trigonal Cs3Sb2Br6Cl3 (space group #164)
functional: r2SCAN+rVV10
volume: 34.8 Å³ per atom

tetragonal La2Rh2AsPO2 (space group #99)
functional: r²SCAN
volume: 17.9 Å³ per atom

Sc4AuSnN2 (space group P-6m2)
functional: r²SCAN
volume: 16.4 Å³ per atom

tetragonal Ti10NiSnSb4 (space group #97)
functional: r²SCAN
volume: 17.8 Å³ per atom

tetragonal Sc2Ti2Sn2N (space group #139)
functional: r²SCAN
volume: 18.5 Å³ per atom

hexagonal ScIrAl (space group #189)
functional: r²SCAN
volume: 17.1 Å³ per atom

tetragonal Mg2Rh5SnP2 (space group #127)
functional: r²SCAN
volume: 15.1 Å³ per atom

tetragonal Y4Ag3 (space group #139)
functional: r²SCAN
volume: 25.5 Å³ per atom